{"compound": "Zr₄Au₄AlGa₃", "space_group": "P4̄3m, cubic", "method": "MACE-MPA-0 (machine-learned potential)", "formation enthalpy [eV atom⁻¹]": -0.5}
{"compound": "RbTlIn₂ICl₃", "space_group": "Pm, monoclinic", "method": "DFT-HSE06", "calculated electronic band gap [eV]": 3.0}
{"compound": "lanthanum scandate", "space_group": "R3c, rhombohedral", "method": "DFT-PBEsol", "remark": "doubtful: the cell and its end members may not have kept one structure", "mixing enthalpy with respect to R3̄c La₂O₃ and R3̄c Sc₂O₃ [meV atom⁻¹]": -77.82}
{"compound": "lutetium pyrosilicate", "space_group": "P2₁/m, monoclinic", "system": "neutral oxygen vacancy defect (site 1 of 5), 44-atom cell", "method": "DFT-HSE06", "average outward relaxation of the first-neighbor shell around the defect [Å]": -0.243, "largest host-atom relaxation distance [Å]": 0.263}
{"compound": "MoIrSi", "space_group": "Pnma", "system": "neutral Mo-on-Ir antisite, 24-atom cell", "method": "DFT-r2SCAN", "average outward relaxation of the first-neighbor shell around the defect [Å]": 0.104, "largest host-atom relaxation distance [Å]": 0.229}
{"compound": "Sr₂MgIr₃Sb₄", "space_group": "C222, orthorhombic", "system": "palladium replacing iridium (4-fold site), 1 in 9", "method": "DFT-PBEsol", "electronic density of states near the Fermi level (within about 0.4 eV) [states/eV per atom]": 0.466}
{"compound": "NaLi₅O₆", "space_group": "R32, rhombohedral", "method": "DFT-PBEsol", "electron band mass [m_0]": 0.72}
{"compound": "CeCoSb₂", "space_group": "P4/nmm, tetragonal", "system": "(101) surface plane, 7.8 Å film", "method": "r²SCAN+SOC", "electronic density of states near the Fermi level (within about 0.2 eV) [states/eV per atom]": 0.769, "max. atomic spin moment m_s [μ_B]": 1.297, "largest absolute orbital contribution to an atom's magnetic moment [μ_B]": 0.204}
{"compound": "La2Ag3CuAl4", "space_group": "C222", "system": "Sr substituting for La, 1 in 6", "method": "DFT-r2SCAN", "energy of substitution [eV]": 0.7}
{"compound": "KLiCu₂Cl₄", "space_group": "I222, orthorhombic", "system": "(001) surface plane, 12.0 Å film", "method": "mBEEF", "remark": "doubtful: it includes the strain energy of another functional's geometry", "specific surface energy [J/m^2]": 0.1}
{"compound": "Rh₂Au₃Zn₄", "space_group": "P3̄m1, trigonal", "system": "neutral gold vacancy defect (next to 3 Au, 4 Rh and 7 Zn), 36-atom cell, from the pure elements", "method": "DFT-r2SCAN", "E_form [eV]": 0.7}
{"compound": "MgSnGe₂O₆", "space_group": "C2/c, monoclinic", "system": "(001) surface plane, 5.4 Å film", "method": "SevenNet-l3i5 (machine-learned potential)", "specific surface energy [J/m^2]": 0.5}
{"compound": "Ni₈Sn₂Sb", "space_group": "Immm, orthorhombic", "method": "DFT-PBEsol", "Debye characteristic temperature from elastic data [K]": 356.3}
{"compound": "rhombohedral double perovskite Ba₂BiTaO₆", "system": "tin replacing tantalum, 1 in 4", "method": "r²SCAN+D3(BJ)", "max. atomic spin moment m_s [μ_B]": 0.070}
{"compound": "Nb₅In₂", "space_group": "C2/m, monoclinic", "system": "(100) surface plane, 5.0 Å film", "method": "DFT-r2SCAN", "average nearest-neighbour interatomic distance [Å]": 2.745, "slab thickness d between the centres of the outermost atoms [Å]": 3.517, "shortest interatomic distance d_min [Å]": 2.542}
{"compound": "Ag₅Pd₃Al", "space_group": "Imm2, orthorhombic", "method": "DFT-PBEsol", "electronic density of states near the Fermi level (within about 0.4 eV) [states/eV per atom]": 0.300, "mixing enthalpy with respect to I4/mmm Pd₈Al and I4/mmm Ag₈Al [meV atom⁻¹]": -61.16}